DFT results

Task: estimate the MACE-MPA-0 (machine-learned potential) result for a neutral Al-on-Si antisite (site 1 of 2) in kyanite (Al2SiO5) (supercell size: 32 atoms, reference: pure elements).
Answer: formation energy E_f 1.41 eV

Q: What does GGA-PBE give for PbBi in P4/mmm?
A: The volume is 32.3 Å3/atom.

Task: estimate the GGA-PBEsol result for a (11-20) film of TaB2 (about 9 Å thick, with Mn for the outermost Ta).
Answer: nearest-neighbor distance averaged over all atoms 1.941 Å, z_max − z_min of the atomic positions 7.651 Å and distance from a substituted site to the nearest host atom in the film 2.232 Å

Q: What does PBE+D3(BJ) give for a neutral C interstitial in 3C-SiC in F-43m (54-atom cell, C-rich) (remark: doubtful: it includes the strain energy of another functional's geometry)?
A: The formation energy E_f is 7.00 eV.

Q: What does SevenNet-0+D3(BJ) (machine-learned potential) give for a neutral Bi-on-Te antisite (6-fold site) in rhombohedral bismuth telluride (Bi2Te3) in #166 (35-site supercell, μ_Te at the Te-rich limit)?
A: The formation energy E_f is 1.37 eV.

Task: estimate the AM05 result for hexagonal Mn6SnBi in #187.
Answer: mean density of states in a window of roughly ±0.4 eV centred on EF 1.077 states/eV per atom, spin polarisation of the electronic states near the Fermi level 19.49 % and maximum site-projected spin moment 1.841 μB

Task: estimate the GGA-PBEsol result for AlGa3N4 in Amm2.
Answer: maximum zone-centre phonon frequency ω_max of the modelled cell 695.8 cm-1

Q: What does GGA-PBEsol give for Al incorporated on the B sublattice in rhombohedral ScRh3B in #166 (1 of 7 replaced)?
A: The mean density of states in a window of roughly ±0.4 eV centred on EF is 0.545 states/eV per atom.

Q: What does HSE06@PBE give for a free-standing 2D crystal of MoSSe (remark: doubtful)?
A: The CBM depth below vacuum is 3.90 eV.

Q: What does GGA-PBEsol give for Bi incorporated on the Fe sublattice in iron aluminate spinel (1 of 4 replaced)?
A: The unit-cell parameter a is 8.267 Å, the doped-site bond distance d_avg, averaged over the 4 nearest neighbours is 2.149 Å and the relative change in volume per atom is 5.383 %.

Q: What does r²SCAN+SOC give for Ba incorporated on the Sr sublattice in NaCl-type strontium telluride (1 of 16 replaced) (remark: doubtful: it includes the strain energy of another functional's geometry)?
A: The substitution energy E_sub is -0.05 eV.

Q: What does MACE-MPA-0+D3(BJ) (machine-learned potential) give for a neutral Mg vacancy in normal spinel Mg2SnO4 in Fd-3m (28-atom cell, from the pure elements)?
A: The formation energy E_f is 9.00 eV.

Task: estimate the r²SCAN+rVV10 result for a sheet of GeH in P-3m1 (1 layer).
Answer: harmonic average of the effective mass of holes over crystal directions 0.112 m_0

Task: estimate the GGA-PBE result for a neutral Al vacancy (next to 8 Al, 3 Nb and 1 Ti) in monoclinic TiNbAl6 in #12 (supercell size: 24 atoms, reference: pure elements).
Answer: formation energy E_f 2.71 eV

Task: estimate the PET-MAD-S 1.6 (machine-learned potential) result for the neutral Cu interstitial in trigonal ordered Sn1.5Ge0.5C in #156 (supercell size: 24 atoms, reference: pure elements).
Answer: formation energy E_f 1.51 eV

Task: estimate the GGA-PBEsol result for a neutral Nb-on-Al antisite in AlNbO4 in Pbcn (48-atom cell, from the pure elements).
Answer: formation energy E_f 2.77 eV

When Pd (fcc, Fm-3m) is measured, the mean surface energy is 2.1 J/m².
Task: estimate the GGA-PBE result for the (001) face of cubic palladium (Pd) in #225 (7.8 Å thin film) (remark: doubtful: it includes the strain energy of another functional's geometry).
Answer: E_surf 1.55 J/m2

Q: What does r²SCAN give for tetragonal CdSiBi2 in #122?
A: The volume is 33.6 Å3/atom.

Experiment gives NiAl3 (orthorhombic, Pnma) a formation enthalpy of -36 kcal/mol (298 K).
Q: What does WC give for monoclinic nickel trialuminide (NiAl3) in #11 (remark: doubtful: it includes the strain energy of another functional's geometry)?
A: The formation energy per atom is -0.24 eV/atom.

Task: estimate the GGA-PBEsol result for CoNbO4 in C2/m.
Answer: minimum atomic pair distance r_min 1.788 Å

Q: What does GGA-PBE give for a neutral W vacancy in triclinic Li2NiW2O8 in #2 (cell size N_atoms = 26)?
A: The net spin magnetisation per cell is 4 μB and the maximum site-projected spin moment is 0.805 μB.

Q: What does PBE+rVV10L give for a sheet of MoReS2Te2 in Cm (1 layer) (remark: doubtful)?
A: The electron work function is 4.05 eV.

Q: What does GGA-PBEsol give for the (110) face of B1 rubidium hydride (12.6 Å thin film)?
A: The E_surf is 0.27 J/m2.

Task: estimate the PET-OMat-S (machine-learned potential) result for tetragonal Hf2Ag in #139.
Answer: volume 20.7 Å3/atom